DFT results

Compound, Case, Theory, Remark, "E_B(Ga 2p3/2) (adsorbate-free surface E_vac = 0, calibrated to one experimental line) [eV]"
bare amorphous InGaZnO4, "Ga atom (bonded to 2 C, and to O of the surface) of intact adsorbed GaEt3, coverage 0.86 per nm²", HSE06 ΔSCF on r2SCAN+rVV10 geometries, "its lab check passed, but had no case like this; one small patch, and a learned potential made the glass; partly dissociated, with a bond stretched by over 18%; its calibration, in a metal, may not carry over; at best metastable, as a reacted form is lower", 1123.06